We ran r²SCAN+SOC on electrons in MgGeN2 [I-42d] and found that its largest ratio of power factor to scattering time at 300 K is 2.0 ×10¹⁰ W/(m K² s), its largest ratio of power factor to scattering time at 600 K is 5.6 ×10¹⁰ W/(m K² s) and its largest ratio of power factor to scattering time at 900 K is 10 ×10¹⁰ W/(m K² s).
When conduction electrons in CaCd2P2 [P-3m1, #164] is calculated with HSE06+SOC, the maximum PF/τ at 300 K with a Seebeck coefficient of at least 100 μV/K in magnitude is 1.7 ×10¹⁰ W/(m K² s) and the maximum PF/τ at 600 K with a Seebeck coefficient of at least 100 μV/K in magnitude is 52 ×10¹⁰ W/(m K² s).
We ran HSE06+SOC on electrons in wurtzite ZnO [P63mc] and found that its largest ratio of power factor to scattering time at 300 K is 2.0 ×10¹⁰ W/(m K² s), its largest ratio of power factor to scattering time at 600 K is 5.7 ×10¹⁰ W/(m K² s) and its largest ratio of power factor to scattering time at 900 K is 10 ×10¹⁰ W/(m K² s).
When conduction electrons in α-rubidium azide is calculated with HSE06+SOC, the largest ratio of power factor to scattering time at 300 K is 8.6 ×10¹⁰ W/(m K² s), the largest ratio of power factor to scattering time at 600 K is 30 ×10¹⁰ W/(m K² s) and the largest ratio of power factor to scattering time at 900 K is 50 ×10¹⁰ W/(m K² s).
When free holes in cadmium telluride (CdTe) [P6422, #181] is calculated with r²SCAN+SOC (remark: The undoped crystal's own electrons and holes change the coefficient by 10 μV/K or more up to 10¹⁹ per cm³ at 900 K, and the second set's often at heavier doping and lower temperature too. Those values hang on the gap, and on giving electrons and holes the same relaxation time. r2SCAN usually makes a gap too narrow. HSE06 gives these bands a gap of 0.81 eV), the largest ratio of power factor to scattering time at 300 K is 9.1 ×10¹⁰ W/(m K² s), the largest ratio of power factor to scattering time at 600 K is 19 ×10¹⁰ W/(m K² s) and the largest ratio of power factor to scattering time at 900 K is 27 ×10¹⁰ W/(m K² s).
We ran HSE06+SOC on electrons in AgCuHgSnS4 [I-4] and found that its largest ratio of power factor to scattering time at 300 K is 1.3 ×10¹⁰ W/(m K² s), its largest ratio of power factor to scattering time at 600 K is 3.5 ×10¹⁰ W/(m K² s) and its largest ratio of power factor to scattering time at 900 K is 6.5 ×10¹⁰ W/(m K² s).
When free holes in BaCuScTeSe2 [Cmcm, #63] is calculated with r²SCAN+SOC (remark: The undoped crystal's own electrons and holes change the coefficient by 10 μV/K or more up to 10¹⁸ per cm³ at 600 K and up to 10¹⁹ at 900 K, and the second set's often at heavier doping and lower temperature too. Those values hang on the gap, and on giving electrons and holes the same relaxation time. r2SCAN usually makes a gap too narrow. HSE06 gives these bands a gap of 0.93 eV), the largest ratio of power factor to scattering time at 300 K is 4.3 ×10¹⁰ W/(m K² s), the largest ratio of power factor to scattering time at 600 K is 11 ×10¹⁰ W/(m K² s) and the largest ratio of power factor to scattering time at 900 K is 20 ×10¹⁰ W/(m K² s).
We ran r²SCAN+SOC on conduction electrons in lithium hexahydroxostannate (Li2Sn(OH)6) [P21/c, #14] and found that its largest ratio of power factor to scattering time at 300 K is 2.9 ×10¹⁰ W/(m K² s), its largest ratio of power factor to scattering time at 600 K is 8.0 ×10¹⁰ W/(m K² s) and its largest ratio of power factor to scattering time at 900 K is 15 ×10¹⁰ W/(m K² s).
We ran HSE06+SOC on free holes in KYSiS4 [P21, #4] and found that its largest ratio of power factor to scattering time at 300 K is 14 ×10¹⁰ W/(m K² s), its largest ratio of power factor to scattering time at 600 K is 22 ×10¹⁰ W/(m K² s) and its largest ratio of power factor to scattering time at 900 K is 27 ×10¹⁰ W/(m K² s).
We ran r²SCAN+SOC on conduction electrons in tribarium tungstate (Ba3WO6) [R-3, #148] and found that its largest ratio of power factor to scattering time at 300 K is 11 ×10¹⁰ W/(m K² s), its largest ratio of power factor to scattering time at 600 K is 17 ×10¹⁰ W/(m K² s) and its largest ratio of power factor to scattering time at 900 K is 19 ×10¹⁰ W/(m K² s).
When free holes in LiSrBS3 [Pnma, #62] is calculated with r²SCAN+SOC, the largest ratio of power factor to scattering time at 300 K is 21 ×10¹⁰ W/(m K² s), the largest ratio of power factor to scattering time at 600 K is 36 ×10¹⁰ W/(m K² s) and the largest ratio of power factor to scattering time at 900 K is 41 ×10¹⁰ W/(m K² s).
When free holes in Nb2FePdSn2 [I-42d, #122] is calculated with r²SCAN+SOC (remark: The undoped crystal's own electrons and holes change the coefficient by 10 μV/K or more up to 10¹⁹ per cm³ at 600 K and up to 10²⁰ at 900 K, and the second set's often at heavier doping and lower temperature too. Those values, of which some even have their sign reversed, hang on the gap, and on giving electrons and holes the same relaxation time. HSE06 gives these bands a gap of 0.81 eV), the largest ratio of power factor to scattering time at 300 K is 19 ×10¹⁰ W/(m K² s), the largest ratio of power factor to scattering time at 600 K is 45 ×10¹⁰ W/(m K² s) and the largest ratio of power factor to scattering time at 900 K is 66 ×10¹⁰ W/(m K² s).
When holes in Mg3Ga2S6 [R3] is calculated with r²SCAN+SOC, the largest ratio of power factor to scattering time at 300 K is 12 ×10¹⁰ W/(m K² s), the largest ratio of power factor to scattering time at 600 K is 19 ×10¹⁰ W/(m K² s) and the largest ratio of power factor to scattering time at 900 K is 20 ×10¹⁰ W/(m K² s).
We ran r²SCAN+SOC on conduction electrons in AgInGeSe4 [I-4, #82] and found that its maximum PF/τ at 900 K with a Seebeck coefficient of at least 100 μV/K in magnitude is 7.4 ×10¹⁰ W/(m K² s).
When conduction electrons in BiScV2O8 [P-3m1, #164] is calculated with HSE06+SOC, the largest ratio of power factor to scattering time at 300 K is 8.3 ×10¹⁰ W/(m K² s), the largest ratio of power factor to scattering time at 600 K is 15 ×10¹⁰ W/(m K² s) and the largest ratio of power factor to scattering time at 900 K is 18 ×10¹⁰ W/(m K² s).
When conduction electrons in InGeSe [R-3m, #166] is calculated with HSE06+SOC, the largest ratio of power factor to scattering time at 300 K is 1.0 ×10¹⁰ W/(m K² s), the largest ratio of power factor to scattering time at 600 K is 3.3 ×10¹⁰ W/(m K² s) and the largest ratio of power factor to scattering time at 900 K is 11 ×10¹⁰ W/(m K² s).
We ran r²SCAN+SOC on holes in BaTe3O8 [C2/c] and found that its largest ratio of power factor to scattering time at 300 K is 9.4 ×10¹⁰ W/(m K² s), its largest ratio of power factor to scattering time at 600 K is 13 ×10¹⁰ W/(m K² s) and its largest ratio of power factor to scattering time at 900 K is 14 ×10¹⁰ W/(m K² s).
We ran r²SCAN+SOC on free holes in LiIrSn4 [I4/mcm, #140] (remark: The undoped crystal's own electrons and holes change the coefficient by 10 μV/K or more up to 10²¹ per cm³ at 300 K, up to 10²¹ at 600 K and up to 10²¹ at 900 K, and the second set's often at heavier doping and lower temperature too. Those values, of which some even have their sign reversed, hang on the overlap, and on giving electrons and holes the same relaxation time. HSE06 gives these bands no gap) and found that its largest ratio of power factor to scattering time at 300 K is 8.7 ×10¹⁰ W/(m K² s), its largest ratio of power factor to scattering time at 600 K is 11 ×10¹⁰ W/(m K² s) and its largest ratio of power factor to scattering time at 900 K is 8.1 ×10¹⁰ W/(m K² s).
When electrons in chalcopyrite ZnGeSb2 [I-42d] is calculated with r²SCAN+SOC (remark: The undoped crystal's own electrons and holes change the coefficient by 10 μV/K or more up to 10¹⁸ per cm³ at 300 K, up to 10¹⁹ at 600 K and up to 10²⁰ at 900 K, and the second set's often at heavier doping and lower temperature too. Those values hang on the gap, and on giving electrons and holes the same relaxation time. r2SCAN usually makes a gap too narrow. HSE06 gives these bands a gap of 0.47 eV), the largest ratio of power factor to scattering time at 300 K is 13 ×10¹⁰ W/(m K² s), the largest ratio of power factor to scattering time at 600 K is 45 ×10¹⁰ W/(m K² s) and the largest ratio of power factor to scattering time at 900 K is 80 ×10¹⁰ W/(m K² s).
We ran r²SCAN+SOC on conduction electrons in ordered Cd0.5Zn0.5S [I-42d, #122] and found that its largest ratio of power factor to scattering time at 300 K is 1.7 ×10¹⁰ W/(m K² s), its largest ratio of power factor to scattering time at 600 K is 4.6 ×10¹⁰ W/(m K² s) and its largest ratio of power factor to scattering time at 900 K is 8.3 ×10¹⁰ W/(m K² s).
We ran DFT-HSE06 on conduction electrons in HoD3-type samarium trihydride and found that its largest ratio of power factor to scattering time at 300 K is 2.8 ×10¹⁰ W/(m K² s), its largest ratio of power factor to scattering time at 600 K is 7.7 ×10¹⁰ W/(m K² s) and its largest ratio of power factor to scattering time at 900 K is 14 ×10¹⁰ W/(m K² s).
When conduction electrons in BaAu2SnS4 [I222, #23] is calculated with r²SCAN+SOC (remark: The undoped crystal's own electrons and holes change the coefficient by 10 μV/K or more up to 10¹⁸ per cm³ at 900 K, and the second set's often at heavier doping and lower temperature too. Those values hang on the gap, and on giving electrons and holes the same relaxation time. r2SCAN usually makes a gap too narrow. HSE06 gives these bands a gap of 1.46 eV), the largest ratio of power factor to scattering time at 300 K is 4.1 ×10¹⁰ W/(m K² s), the largest ratio of power factor to scattering time at 600 K is 7.8 ×10¹⁰ W/(m K² s) and the largest ratio of power factor to scattering time at 900 K is 12 ×10¹⁰ W/(m K² s).
We ran r²SCAN+SOC on conduction electrons in RuPSe [P21/c, #14] (remark: The undoped crystal's own electrons and holes change the coefficient by 10 μV/K or more up to 10¹⁹ per cm³ at 600 K and up to 10²⁰ at 900 K, and the second set's often at heavier doping and lower temperature too. Those values, of which some even have their sign reversed, hang on the gap, and on giving electrons and holes the same relaxation time. r2SCAN usually makes a gap too narrow. HSE06 gives these bands a gap of 0.81 eV) and found that its largest ratio of power factor to scattering time at 300 K is 6.9 ×10¹⁰ W/(m K² s), its largest ratio of power factor to scattering time at 600 K is 21 ×10¹⁰ W/(m K² s) and its largest ratio of power factor to scattering time at 900 K is 39 ×10¹⁰ W/(m K² s).
When free holes in In2SeS2 [P-3m1, #164] is calculated with HSE06+SOC, the largest ratio of power factor to scattering time at 300 K is 33 ×10¹⁰ W/(m K² s), the largest ratio of power factor to scattering time at 600 K is 76 ×10¹⁰ W/(m K² s) and the largest ratio of power factor to scattering time at 900 K is 110 ×10¹⁰ W/(m K² s).
We ran r²SCAN+SOC on free holes in BaSmCuS3 [Cmcm, #63] and found that its largest ratio of power factor to scattering time at 300 K is 9.3 ×10¹⁰ W/(m K² s), its largest ratio of power factor to scattering time at 600 K is 22 ×10¹⁰ W/(m K² s) and its largest ratio of power factor to scattering time at 900 K is 30 ×10¹⁰ W/(m K² s).
We ran r²SCAN+SOC on free holes in ScAuGe [P63mc, #186] (remark: The undoped crystal's own electrons and holes change the coefficient by 10 μV/K or more up to 10²⁰ per cm³ at 300 K, up to 10²⁰ at 600 K and up to 10²⁰ at 900 K, and the second set's often at heavier doping and lower temperature too. Those values, of which some even have their sign reversed, hang on the overlap, and on giving electrons and holes the same relaxation time. r2SCAN can close a real gap. HSE06 gives these bands no gap) and found that its largest ratio of power factor to scattering time at 300 K is 1.1 ×10¹⁰ W/(m K² s), its largest ratio of power factor to scattering time at 600 K is 5.5 ×10¹⁰ W/(m K² s) and its largest ratio of power factor to scattering time at 900 K is 14 ×10¹⁰ W/(m K² s).
When conduction electrons in Ba3MoO6 [C2/m, #12] is calculated with r²SCAN+SOC, the largest ratio of power factor to scattering time at 300 K is 11 ×10¹⁰ W/(m K² s), the largest ratio of power factor to scattering time at 600 K is 29 ×10¹⁰ W/(m K² s) and the largest ratio of power factor to scattering time at 900 K is 39 ×10¹⁰ W/(m K² s).
We ran HSE06+SOC on free holes in Ba3CrN3 [P63/m, #176] and found that its largest ratio of power factor to scattering time at 300 K is 0.017 ×10¹⁰ W/(m K² s).
When conduction electrons in CaSn2O4 [Imma, #74] is calculated with HSE06+SOC, the maximum PF/τ at 300 K with a Seebeck coefficient of at least 100 μV/K in magnitude is 11 ×10¹⁰ W/(m K² s).
We ran r²SCAN+SOC on electrons in CuAuAl2Te4 [I-4] and found that its maximum PF/τ at 300 K with a Seebeck coefficient of at least 100 μV/K in magnitude is 1.3 ×10¹⁰ W/(m K² s) and its maximum PF/τ at 600 K with a Seebeck coefficient of at least 100 μV/K in magnitude is 43 ×10¹⁰ W/(m K² s).
We ran r²SCAN+SOC on free holes in molybdenum digermanide (MoGe2) [Pnma, #62] (remark: The undoped crystal's own electrons and holes change the coefficient by 10 μV/K or more up to 10²¹ per cm³ at 300 K, up to 10²¹ at 600 K and up to 10²¹ at 900 K, and the second set's often at heavier doping and lower temperature too. Those values, of which some even have their sign reversed, hang on the overlap, and on giving electrons and holes the same relaxation time. HSE06 gives these bands no gap) and found that its largest ratio of power factor to scattering time at 300 K is 1.9 ×10¹⁰ W/(m K² s), its largest ratio of power factor to scattering time at 600 K is 4.5 ×10¹⁰ W/(m K² s) and its largest ratio of power factor to scattering time at 900 K is 5.0 ×10¹⁰ W/(m K² s).
We ran HSE06+SOC on conduction electrons in cristobalite-type boron arsenate and found that its largest ratio of power factor to scattering time at 300 K is 3.2 ×10¹⁰ W/(m K² s), its largest ratio of power factor to scattering time at 600 K is 8.7 ×10¹⁰ W/(m K² s) and its largest ratio of power factor to scattering time at 900 K is 15 ×10¹⁰ W/(m K² s).